Computed values

## trigonal Bi<sub>2</sub>Ba<sub>9</sub>AsO<sub>3</sub> [P-3m1, no. 164]
SCAN+rVV10 results
remark: doubtful: it includes the strain energy of another functional's geometry
formation energy referenced to the Pm-3m phases of Ba<sub>3</sub>BiO and Ba<sub>3</sub>AsO: 3.609 meV per atom